Simulation summary

Formula, Space group, Case, Theory, Remark, Result
reaction Ni(CH2CHCH2)(Cp)* → Ni(CH2CHCH2)* + (Cp)* on Ni-terminated δ-Ni2Si(100) (axes b < a < c) precovered with 13.4 Si per nm², -, 1.05 nm² cell, rev-vdW-DF2, this method missed its lab check on clean surfaces' barriers; DFT didn't follow the whole path, energy of the transition state relative to the gas-phase reactant -1.79 eV
conversion of SiHF2(SiH3) and HOCl to HCl and SiHF2(OSiH3) in an aqueous medium, -, "undissociated molecules at 1 mol/L in pure water, no explicit solvent", r2SCAN-D4/SMD//B3LYP-D4, checked against only a few measurements, Gibbs energy of reaction at 25 °C -460.6 kJ/mol
NiCp(NO) adsorbed on Si-terminated NiSi2(111) precovered with 7.8 H per nm², -, 1.15 nm² cell, rev-vdW-DF2, "the layer rearranges into a higher form than its reference, and a lower one may exist", shortest bond from adsorbate Ni to surface Si 2.19 Å; shortest bond from adsorbate N to surface Si 1.81 Å; shortest bond from adsorbate N to surface Ni 2.02 Å; shortest bond from adsorbate O to surface Si 1.72 Å; longest Ni-C bond length within the adsorbate 2.17 Å; longest C-C bond length within the adsorbate 1.44 Å
α-cristobalite SiO2(101) with 4.9 single silanols per nm², -, "Cl atom (in Cl2H2O2W; bonded to W) of the adsorbed product of the step O-WCl3(OH)* + H2O → O-WCl2(OH)2* + HCl (earlier: WCl5 binds at O-H and loses Cl as HCl, then H2O replaces the grafted group's Cl with OH, releasing HCl), coverage 0.61 per nm²", PBEsol ΔSCF on r2SCAN+rVV10 geometries, "its lab check passed, but had no case like this; the product may have lower forms", "core-level Cl 2p3/2 binding energy (from the vacuum level of the adsorbate-free surface, calibrated to one measured line) 204.83 eV"
AlN, -, "scandium replacing aluminum paired with an aluminum-site vacancy, charge -1, spin 1, about Cs symmetry, nucleus: Al with 4 N at 1.87 to 1.90 Å, 1.87 Å from the atom with the most spin, mean of 2 alike", PBEsol on HSE06 geometries, -, quadrupole coupling eQVzz/h of ²⁷Al 3.42 MHz; net spin on the atom (in its Voronoi cell) 0.002 electrons
m-HfO2, -, "aluminum replacing hafnium paired with silicon replacing hafnium, charge 0, spin 1/2, about C1 symmetry, nucleus: Hf with 7 O at 2.02 to 2.29 Å, 2.15 Å from the atom with the most spin", DFT-HSE06, "a lower, rearranged state exists; the isotropic part lacks core polarization", isotropic ¹⁷⁷Hf hyperfine coupling a -11.1 MHz; axial ¹⁷⁷Hf hyperfine coupling b (A∥ = a + 2b) 1.26 MHz
pristine In0.5Ga0.5As (110) facet, -, "F atom (in F2N; bonded to N; one of 2 alike) of reacted NF3 (split into F2N (on As) and F (on Ga and In)), coverage 0.69 per nm²", r2SCAN ΔSCF on r2SCAN+rVV10 geometries, "not checked against measurements; the alloy is an ordered stand-in; other products may be lower; less sure, as electrons probably drifted into a level that the hole pulls down", core-level F 1s binding-energy shift (relative to F bonded to N in gaseous NF3) -4.34 eV; final-state (screening) part of the F 1s shift (relative to F bonded to N in gaseous NF3) -2.74 eV
otherwise H-covered Ge(001)-(2×1) with an in-plane strain of −1.5%, -, "reaction Cl* + H* → HCl(g) (recombinative desorption) at neighbouring atoms of two dimers in one row (Ge-Cl and Ge-H), 2.48 nm² cell", r2SCAN+rVV10, -, zero-point correction to the reaction energy (to the separated products) -0.06 eV
Zn4SeS3, P-43m, "Ca on Zn's site, an ordered alloy", DD-RSH-CAM, a charge may not be stable, transition level above valence band (+2/0) 0.02 eV; transition level below conduction band (+2/0) 3.69 eV
surface reaction MoCl5_ads → MoCl4_ads + Cl_ads on Mo(321) with 10.8 × 10¹⁴ cm⁻² of preadsorbed H, -, 1.11 nm² cell, rev-vdW-DF2, "the saddle has no imaginary mode on a rigid slab; the layer rearranges into a higher form than its reference, and a lower one may exist; further bonds break past the saddle", Mo-Cl distance in the transition state (breaking bond) 3.14 Å; net Bader charge on the adsorbate in the transition state -1.72 e; zero-point correction to the forward barrier -0.01 eV
gaseous SiCl3(OPh), -, name: trichloro(phenoxy)silane, G0W0@ωB97X-D3(BJ)//ωB97X-D3(BJ), not checked against measurements, "binding energy of occupied level 21 (counted from the highest, with levels of like energy grouped) 20.2 eV; binding energy of occupied level 22 (counted from the highest, with levels of like energy grouped) 20.3 eV; binding energy of occupied level 23 (counted from the highest, with levels of like energy grouped) 23.8 eV; binding energy of occupied level 24 (counted from the highest, with levels of like energy grouped) 25.6 eV; binding energy of occupied level 25 (counted from the highest, with levels of like energy grouped) 26.6 eV; binding energy of occupied level 26 (counted from the highest, with levels of like energy grouped) 26.7 eV"
HfO2/SiO2/(001) Si heterostructure, -, Hf atom (bonded to 5 O at 1.96 to 2.18 Å; 0.7 Å into the amorphous SiO2 from the SiO2/HfO2 interface nearest the channel's upper face) in a stack, HSE06 ΔSCF, atoms' shifts narrowly missed their lab check; one small model of the interface; a final state kept from drawing electrons into an empty level; the frozen core made Hf's shifts 21% too large in test molecules; includes this model's interface dipole, core-level Hf 4f binding-energy shift (relative to the mean line inside the amorphous HfO2) 0.68 eV
Ir, "Fm-3m, cubic", "Mn_Ir-H_i pair, 108-site supercell, 4.30 Å apart, sharing 1 host neighbour, H beside 6 Ir", PBEsol on rescaled r2SCAN geometries, not checked against measurements, binding energy (positive if they attract) 0.020 eV
Ta(110) with 0.8 F per nm² on its terrace, -, "etch step *TaOF + *F → TaOF2(g) (the Ta is an adatom, and takes F from the terrace), 1.23 nm² cell", RPBE//r2SCAN+rVV10, not checked against measurements; its electronic state is in doubt; the open-shell product is less sure, reaction energy (to the separated products) 3.34 eV
amorphous InGaZnO4 slab bearing 6.9 OH per square nanometer of surface, -, "band of the Si-N stretch of NH bonded to C and Si (mixed with the rock of SiH2 bonded to N and O; one mode per cell) at the reacting site before the step O-SiH2(NHtBu)* + H2O → O-SiH2(OH)* + tBuNH2 (earlier: SiH2(NHtBu)2 binds at O-H and loses NHtBu as tBuNH2), 1.2 nm² cell", rev-vdW-DF2, "one small patch, and a learned potential made the glass", mean length of the stretching bonds 1.758 Å
an O vacancy with added H near the interface of amorphous HfO2 on amorphous Al2O3, -, 5.5 Å into the amorphous HfO2 from interface 1, TASK, one site in one model; a metastable level in HSE06; the passivant doesn't stay bonded at the defect; includes a wider rearrangement of the stack; its depth differs with its charge; the same calculation in HSE06 missed its lab check, transition level above valence band of amorphous HfO2 (+2/+1) 1.11 eV
GaN(0001):OH(0.75 ML)+H2O(0.25 ML) on top Ga atoms, -, "recoil ejection of Ga(OH) from the surface, kick along the outward normal to the group Ga(OH) as a whole, which has 3 Ga-N bonds to the surface and whose Ga lies 2.34 Å below the highest atom, 1.05 nm² cell at 0 K, one trajectory after a recoil of 11.01 eV", r2SCAN molecular dynamics, -, magnetic moment within the Ga(OH)'s atomic spheres (at 151.3 fs) 0.00 μB; magnetic moment within the Ga(OH)'s atomic spheres (at 193.3 fs) 0.00 μB
GaP, -, "gallium antisite on the phosphorus site, charge +1, spin 3/2, about Td symmetry, nucleus: Ga with 4 Ga at 2.54 to 2.56 Å, part of the defect and with the most spin", PBEsol on HSE06 geometries, the ground state is unsure, net spin on the atom (in its Voronoi cell) 0.738 electrons
gaseous Mo(CO)5(SMe2), -, name: pentacarbonyl(dimethyl sulfide)molybdenum, G0W0@ωB97X-D3(BJ)//ωB97X-D3(BJ), not checked against measurements, "binding energy of occupied level 19 (counted from the highest, with levels of like energy grouped) 18.8 eV; binding energy of occupied level 20 (counted from the highest, with levels of like energy grouped) 20.5 eV; binding energy of occupied level 21 (counted from the highest, with levels of like energy grouped) 23.6 eV; binding energy of occupied level 22 (counted from the highest, with levels of like energy grouped) 25.9 eV; binding energy of occupied level 23 (counted from the highest, with levels of like energy grouped) 33.6 eV; binding energy of occupied level 24 (counted from the highest, with levels of like energy grouped) 34.3 eV"
CH3OH adsorbate on a Si/Ti-terminated (131) slab of C54-type TiSi2 (bulk axes a < b < c), -, -, rev-vdW-DF2, -, zero-point energy change on adsorption 0.05 eV; net Bader charge on the adsorbate 0.00 e; work function change on adsorption (one adsorbate per 1.11 nm²) -0.71 eV; highest harmonic wavenumber of the adsorbate 3523 cm-1
"coherent, periodic multilayer of rock-salt-type MgO and ZnO with layers parallel to (001)", -, "3 and 1 cation planes in turn, stress-free, space group P4/mmm, pseudocubic axes a ≤ b", PBEsol on r2SCAN+rVV10 geometries, not checked against measurements, mean Born effective charge of O along a -2.07 e; mean Born effective charge of O along b -2.07 e; mean Born effective charge of O along c -2.06 e
Ir in place of one Si atom 1.9 Å below the Si-terminated TaSi2(10-12) surface, -, -, r2SCAN+rVV10 on rescaled rev-vdW-DF2 geometries, the same calculation in rev-vdW-DF2 missed its lab check on pure metals, "substitution energy (Ir taken from solid Ir, Si returned to solid Si) 0.79 eV; segregation energy (from the like site 4.2 Å deep, negative if this site is favored) -0.55 eV"
hafnon (HfSiO4), -, "silicon antisite on the hafnium site paired with an oxygen-site vacancy, charge 0", DFT-r2SCAN, such values missed their lab check, initial-state O 1s binding-energy shift from the perfect crystal (one atom 1.7 Å from the defect's centre) 0.75 eV; initial-state O 1s binding-energy shift from the perfect crystal (mean over 2 atoms 2.0 Å from the defect's centre) 0.74 eV; initial-state O 1s binding-energy shift from the perfect crystal (mean over 2 atoms 2.7 Å from the defect's centre) -0.89 eV; initial-state O 1s binding-energy shift from the perfect crystal (one atom 2.8 Å from the defect's centre) 0.98 eV; initial-state O 1s binding-energy shift from the perfect crystal (one atom 2.9 Å from the defect's centre) 1.14 eV; initial-state O 1s binding-energy shift from the perfect crystal (mean over 2 atoms 3.3 Å from the defect's centre) 0.03 eV
the gas-phase ion-pair formation e⁻ + ZrF4(AsH3) → ZrF4⁻ + AsH3⁺ + e⁻, -, -, CCSD(T)//ωB97X-D3(BJ), not checked against measurements, thermochemical threshold energy at 0 K 9.43 eV
added La atom in a-Ru46W28N26, -, "relaxed from the largest voids, mean over sites", PBEsol on r2SCAN geometries, the same calculation in r2SCAN missed its lab check; a learned potential made the glass; a lower path may be missing; single hops understate the barrier to diffusion, barrier of the easiest single hop 3.31 eV
"aqueous reaction Si(OH)3-NHSiH3 + F⁻ (Si–N cleavage, SiN_x cluster model)", -, "2 further explicit waters, etchant at 1 mol/L, associative path", r2SCAN-D4/SMD//B3LYP-D4, this method missed its lab check; the change with temperature is unreliable; ωB97M-V's Si-N barriers are far below those from measured etch rates, "log10 of the Eyring rate per bond in s⁻¹ (80 °C, 1 mol/L of etchant) 5.4"
added Re atom in a-W50Si20N30, -, "relaxed from the largest voids, mean over sites", PBEsol on r2SCAN geometries, "not checked against measurements; a learned potential made the glass; an estimate, as the glass settled further at some sites", solution energy (against bulk Re) 0.70 eV
near-interfacial As vacancy in the HfO2/GaAs(001) heterostructure (Ga-terminated substrate), -, "7.6 Å into the GaAs from interface 1, the upper cation-terminated (001) face of GaAs against HfO2, at a site bonded to 4 Ga", DFT-HSE06, one site in one model; the defect moves or rebonds away from this site, "net spin moment (charge state -3) 0.00 μB; shortest distance across the vacancy, Ga-Ga (charge state -3) 2.40 Å"
α-Al2O3, "R-3c, rhombohedral", "carbon replacing oxygen paired with carbon replacing oxygen, in its lowest form at each charge", DFT-r2SCAN, not checked against measurements, transition level above valence band (+1/0) 3.29 eV; pressure coefficient of the transition level's height above the valence band (+1/0) -8 meV/GPa; pressure coefficient of the transition level's depth below the conduction band (+1/0) 57 meV/GPa
reaction Al(CH3CH(CH2)CH3)(Me-amd)* → Al(CH3CH(CH2)CH3)* + Me-amd* on Al/Cu-terminated η2-CuAl(001) (axes b < c < a), -, "Me-amd: N,N'-dimethylacetamidinate", harmonic transition-state theory on r2SCAN+rVV10//rev-vdW-DF2, the same calculation in rev-vdW-DF2 missed its lab check on barriers; a much lower path may exist, "log10 of the forward rate constant in s⁻¹ (200 °C) 1.5; log10 of the forward rate constant in s⁻¹ (300 °C) 3.8; log10 of the forward rate constant in s⁻¹ (400 °C) 5.3; log10 of the backward rate constant in s⁻¹ (300 °C, per site at unit coverages) 7.5"
Si–N bond cleavage in SiF3-NHBH2 (a cluster model of SiBN) by HF together with H3O⁺ in aqueous solution, -, "3 further explicit waters, etchant at 1 mol/L, its parts already together, associative path", ωB97M-V/SMD//B3LYP-D4, this method missed its lab check, electronic energy of the product complex relative to the separated reactants -106.8 kJ/mol
added Ni atom in a-GeO2, -, Fermi level at mid-gap, DD-PBE0 on r2SCAN geometries, not checked against measurements; a learned potential made the glass, most stable charge state 2 e